Simulation summary

At the SevenNet-l3i5 (machine-learned potential) level, BaAg2VSeS3 (space group P1) (remark: doubtful: the cells may differ in a second way, such as a distortion that only some of them made, so their differences needn't come from the stated change) shows a mixing energy relative to BaAg2VS4 and BaAg2VSe4 in the I222 structure of -5.443 meV atom⁻¹.
According to r2SCAN, BaAg2VSe3S (space group P1) (remark: doubtful: it includes the strain energy of another functional's geometry) has a mixing energy relative to BaAg2VS4 and BaAg2VSe4 in the I222 structure of 3.155 meV atom⁻¹.